DFT results

Within r2SCAN+rVV10 with HSE06 band edges, P42/mnm MgSb2O6(100) on P4/nmm LaOF(001) is found to have a valence band offset E_v(MgSb2O6) − E_v(LaOF) of -0.336 eV and a conduction band offset E_c(MgSb2O6) − E_c(LaOF) of -3.46 eV.

the rhombohedral RbLaO2(0001)/A-type Nd2O3(0001) heterojunction was studied in r2SCAN+rVV10 with HSE06 band edges (remark: 4f levels left out), where its valence band offset E_v(RbLaO2) − E_v(Nd2O3) equals 3.77 eV and its conduction band offset E_c(RbLaO2) − E_c(Nd2O3) equals 3.25 eV.

the cubic Th3P4(110)/cubic BP(110) heterojunction was studied in r2SCAN+rVV10 with HSE06 band edges, where its valence band offset E_v(Th3P4) − E_v(BP) equals 0.112 eV and its conduction band offset E_c(Th3P4) − E_c(BP) equals -1.29 eV.

the cubic RbBr(110)/cubic Si(110) heterojunction, lattice match 3 was studied in r2SCAN+rVV10 with HSE06 band edges, where its valence band offset E_v(RbBr) − E_v(Si) equals -3.18 eV and its conduction band offset E_c(RbBr) − E_c(Si) equals 1.06 eV.

Within r2SCAN+rVV10 with HSE06 band edges, the tetragonal Ga2AsP(001) [zincblende (100)]/hexagonal WSe2(0001) heterojunction is found to have a valence band offset E_v(Ga2AsP) − E_v(WSe2) of 0.403 eV and a conduction band offset E_c(Ga2AsP) − E_c(WSe2) of 0.747 eV.

Within r2SCAN+rVV10 with HSE06 band edges, Pca21 PtGeSe(010) on C2/m Ga2O3(100) is found to have a valence band offset E_v(PtGeSe) − E_v(Ga2O3) of 1.83 eV and a conduction band offset E_c(PtGeSe) − E_c(Ga2O3) of -1.44 eV.

Within r2SCAN+rVV10 with HSE06 band edges, Pcca BiGaO3(001) on Pna21 MgSiN2(010) is found to have a valence band offset E_v(BiGaO3) − E_v(MgSiN2) of -0.189 eV and a conduction band offset E_c(BiGaO3) − E_c(MgSiN2) of -2.84 eV.

the rock-salt CdO(100)/hexagonal MoSe2(0001) heterojunction was studied in r2SCAN+rVV10 with HSE06 band edges, where its valence band offset E_v(CdO) − E_v(MoSe2) equals -0.265 eV and its conduction band offset E_c(CdO) − E_c(MoSe2) equals -0.788 eV.

Within r2SCAN+rVV10 with HSE06 band edges, the monoclinic Bi2In4S9(100)/cubic Si(110) heterojunction is found to have a valence band offset E_v(Bi2In4S9) − E_v(Si) of -2.08 eV and a conduction band offset E_c(Bi2In4S9) − E_c(Si) of -0.893 eV.

Within r2SCAN+rVV10 with HSE06 band edges, the antifluorite K2Te(111)/fluorite CaF2(111) heterojunction is found to have a valence band offset E_v(K2Te) − E_v(CaF2) of 5.42 eV and a conduction band offset E_c(K2Te) − E_c(CaF2) of -1.30 eV.

Within r2SCAN+rVV10 with HSE06 band edges, the rhombohedral NaYS2(0001)/cubic AlAs(111)A heterojunction, lattice match 3 is found to have a valence band offset E_v(NaYS2) − E_v(AlAs) of -2.31 eV and a conduction band offset E_c(NaYS2) − E_c(AlAs) of -1.11 eV.

the cubic InSb(110)/fluorite-type HgF2(110) heterojunction was studied in r2SCAN+rVV10 with HSE06 band edges, where its valence band offset E_v(InSb) − E_v(HgF2) equals 2.77 eV and its conduction band offset E_c(InSb) − E_c(HgF2) equals 0.500 eV.